Simulation summary

- Ba3 Ni1 O4 [R-3c, rhombohedral], Ga substituting for Ni, 1 in every 4 substituted: DFT (PBEsol) net spin magnetisation per cell 5 Bohr magnetons, largest local spin magnetic moment μ<sub>spin</sub> 1.143 Bohr magnetons
- Bi1 Cu1 Se2 [Pnma, orthorhombic]: HSE06 hybrid DFT formation energy per atom -0.33 eV atom⁻¹; vs expt.: Bi1 Cu1 Se2 (phase not stated): formation enthalpy = -105.9 kJ/mol (298 K, EMF)
- Ga3 N1 P2 [Imm2, orthorhombic], As substituting for P, 1 in every 10 substituted: DD-RSH-CAM computed largest energy gap near the Fermi level 1.019 eV, computed HOMO-LUMO energy gap ΔE<sub>HL</sub> 1.019 eV
- In9 Rh2 [P2<sub>1</sub>/c, monoclinic], (001) face, 14.5 Å thick film: DFT (PBEsol) E<sub>vac</sub> − E<sub>F</sub> 4.15 eV
- BaIn2O4 [I41/amd], P substituting for O, 1 in 16: r2SCAN meta-GGA unit-cell edge length a 6.851 Å, unit-cell parameter c 9.805 Å, average nearest-neighbor distance at the 4-coordinate dopant site 2.693 Å, relative change in mean atomic volume 1.875 %
- Ni1 Zn3 Zr2 [P6<sub>3</sub>/mmc, hexagonal], Ta substituting for Zr, 1 in every 12 substituted: SOGGA electronic density of states near the Fermi level (within about 0.4 eV) 0.892 states/eV per atom
- As2 La1 Li3 [P-3m1, trigonal], (10-10) face, 7.5 Å thick film: r²SCAN+D3(BJ) E<sub>surf</sub> 1.36 J/m^2
- Cs2 F4 Pd1 [P4/mmm, tetragonal], Ba substituting for Cs, 1 in every 8 substituted: vdW-DF2 net spin magnetisation per cell 0.999 Bohr magnetons, largest local spin magnetic moment μ<sub>spin</sub> 0.182 Bohr magnetons